Crystal, Symmetry, System, Functional, Result
PbSiGe2, P-4m2, on the lattice of SnSiGe2, r2SCAN+SOC, density of states within about 0.2 eV of the Fermi energy 0.049 states/eV per atom
K2Li8TaNbO10, P1, +1.6% biaxial strain in the (010) plane, SevenNet-0 (machine-learned potential), E(ε) − E(0) 2.738 meV/atom; half-trace of the in-plane stress tensor (compression negative) 2.332 GPa